- model 2 of an O vacancy with added 2 H near the a-SiO2/a-InGaZnO4 interface, within non-crystalline InGaZnO4, 3.2 Å from interface no. 1: HSE (remark: one site in one model; the passivant doesn't stay bonded at the defect; the defect moves or rebonds away from this site; its depth differs with its charge) net spin magnetic moment in charge state +4 0.00 μB
- polar-face SiO2/4H-SiC structure with one Si atom near the interface replaced by C, 6.4 Å from the SiO2/4H-SiC(000-1) interface (C face, interface 2), on the SiC side, site bonded to 4 C: HSE (remark: one site in one model) net spin magnetic moment in charge state 0 0.00 μB, d_min of the C atom (bond to C, q = 0) 1.655 Å, atomic charge of C in the intrinsic atomic orbital basis, charge state 0 0.10 e